Simulation summary

Hf2S5SeZr, freestanding sheet; DFT-r2SCAN (remark: doubtful: the cell and its end members may not have kept one structure); energy of mixing from Hf2ZrSe6 and Hf2ZrS6 as such sheets: -0.040 meV/atom